Q: What does PBEsol on HSE06 geometries give for the Nb_Zr-La_Zr complex in m-ZrO2 (charge +1, spin 1/2, about C1 symmetry, nucleus: Zr with 7 O at 2.03 to 2.51 Å, 2.51 Å from the atom with the most spin) (remark: a lower, rearranged state exists)?
A: The quadrupolar coupling constant of ⁹¹Zr is 27.5 MHz and the N↑ − N↓ in the atom's Voronoi cell is -0.010 electrons.